Computed values

DFT-LDA predicts that Ba5CaSi2O2 (#44) (remark: doubtful: it includes the strain energy of another functional's geometry) has a mixing energy relative to Ca3SiO and Ba3SiO in the Imma structure of 35.04 meV per atom.
DFT-LDA gives Ba2CaSiO (#12) (remark: doubtful: it includes the strain energy of another functional's geometry) a mixing energy relative to Ca3SiO and Ba3SiO in the Imma structure of 69.60 meV per atom.